| Crystal | Symmetry | Functional | Calculated band gap [eV] |
|---|---|---|---|
| Na2CO3 | C2/m | PBE0 | 6.57 |